Computed values

HSE06 on r²SCAN geometries run on amorphous InGaZnO_x (In/Ga/Zn molar ratio 5/1/3), In atom (bonded to 5 O and 1 H; to 5 O without the defect; 1.94 Å from the defect) at an O vacancy holding two H (charge 0; as two H on metals; the missing O was bonded to 2 In and 2 Zn; nearest metals In at 2.1 Å, Zn at 2.3 Å, In at 2.4 Å, Zn at 2.6 Å and Zn at 3.7 Å) (remark: such values missed their lab check, which had only other elements; a learned potential made the glass) finished: quadrupole coupling C_Q of ¹¹⁵In = 199 MHz
DFT-PBEsol run on a single Au adatom on Rh(110) finished: energy change on exchange with a surface atom = 0.544 eV
DFT-HSE06 run on ordered Mg0.5Zn0.5Se (P-4m2, no. 115), As_Zn defect, ordered alloy finished: highest stable charge = 2 e, lowest stable charge = -1 e
LAK on r²SCAN geometries run on a-GaZnO (Ga:Zn = 1:1), O atom (bonded to 2 Ga and 1 Zn; 3.29 Å from the defect) at an O vacancy holding one H (charge +1; as H on metal; the missing O was bonded to 2 Ga and 1 Zn; nearest metals Ga at 1.8 Å, Zn at 2.1 Å, Ga at 2.8 Å, Zn at 2.9 Å and Ga at 3.2 Å) (remark: such values missed their lab check; a learned potential made the glass) finished: quadrupole coupling C_Q of ¹⁷O = 4.35 MHz
PBEsol on r²SCAN+rVV10 geometries run on freestanding (-111)-oriented monoclinic ZrO2 (P21/c) thin film with a thickness of 6 cation layers, no surface passivation, Ca incorporated mid-film on Zr sites, 1 per 44 Å² cell along with 1 oxygen vacancy (remark: not checked against measurements) finished: solution energy (taking up rock-salt CaO and giving off monoclinic ZrO2) = 1.348 eV per Ca, magnitude of the change on doping in the vacuum-level step = 0.07 eV
RPBE on rescaled rev-vdW-DF2 geometries run on H out-diffusion at the Mo(100) surface, H areal density 1.3 nm⁻², from the energetically preferred site 2.15–4.3 Å below the surface to that in the top 2.15 Å (remark: the same calculation in rev-vdW-DF2 missed its lab check) finished: overall barrier (without zero-point energy) = 0.36 eV
DFT-r2SCAN run on Ga3AlP4 (P-43m), Ca on Ga's site, an ordered alloy finished: Bader charge of the Ca atom (defect charge 0) = 1.42 e, Bader charge of the Ca atom (defect charge -1) = 1.41 e
r²SCAN+rVV10 on rescaled PBEsol geometries run on Ru (P63/mmc, no. 194), atomic I adsorbate on the (0001)-oriented surface, close-packed type A step with a fourfold microfacet, unreconstructed (01-19) vicinal slab, step types alternating between A and B, terraces of mean width 10.5 Å, 8.1 Å of step length per I atom (remark: this method missed its lab check) finished: binding energy to the step (from its best terrace site to its best step site, positive if it gathers at steps) = 0.12 eV, change in the step energy per length (on moving the I from the terrace to the step) = -15 meV/Å, log10 of the ratio of its best step site's occupancy to its best terrace site's (dilute Boltzmann estimate at 25 °C) = 2.1, log10 of the ratio of its best step site's occupancy to its best terrace site's (dilute Boltzmann estimate at 200 °C) = 1.3, log10 of the ratio of its best step site's occupancy to its best terrace site's (dilute Boltzmann estimate at 400 °C) = 0.9